Within PET-OMat-S (machine-learned potential), trigonal RuTaCN (P3m1) (remark: without LO-TO splitting) is found to have a top optical phonon of 620 cm⁻¹.